First-principles data

first transition state in the aqueous cleavage of the Si-B bond of SiF3-BH3⁻ (a cluster model of boron-doped silicon) by OH⁻, 3 further explicit waters, etchant at 1 mol/L, associative path; at this point: Si-O forms by B3LYP-D4/C-PCM (remark: continuum solvation is poor at so high a charge) → silicon–boron separation along the bond to the leaving group 1.975 angstrom, magnitude of the imaginary wavenumber 100 1/cm, incipient Si–O bond length 2.714 angstrom, entering group–reaction centre–leaving group angle 86 deg